First-principles data

crystal & case & theory & remark & distance from the emptied site to the nearest Zr (after relaxation) [Å] & distance from the emptied site to the nearest O (after relaxation) [Å] & distance from the emptied site to the nearest Hf (after relaxation) [Å] & distance from the moved O to the nearest Zr (after relaxation) [Å] & distance from the moved O to the nearest O (after relaxation) [Å] \\
\hline
zero-bias junction of FE Hf$_{0.5}$Zr$_{0.5}$O$_{2}$(001) (Pca2_1) with Zr-terminated ZrB$_{2}$(0001) on both sides & 8 cation planes thick, ordered alloy, AlB2-type ZrB2 strained to fit the film, abrupt single-domain model, polarization counted from cubic fluorite, polarized from bottom to top, with one O moved from the film's outermost layer into the electrode at the top interface, one per 79 Å², neutral cell & r2SCAN+rVV10 & not checked against measurements; the moved atom left the layer that it was put in; the film became distorted at an interface & 2.00 & 2.46 & 1.90 & 2.02 & 2.60 \\